Simulation summary

Formula	Space group	Case	Method	Nearest C–Nb separation [angstrom]
niobium subnitride	P3̄1m	carbon in an interstitial position, a further low-energy position, kick-out configuration with C in place of N and host N off its regular sites, C neighboring 6 Nb and lying 0.03 Å off the closest ideal N site	DFT (r2SCAN)	2.18